Calculated properties

[PET-OMAD-S (machine-learned potential)] ordered Hf0.5Zr0.5C in P4/mmm: G_VRH = 147.2 GPa, VRH-averaged elastic modulus E = 362.4 GPa, second-order elastic constant C11 = 416.4 GPa, second-order elastic constant C12 = 171.3 GPa, second-order elastic constant C13 = 85.54 GPa, second-order elastic constant C33 = 500.3 GPa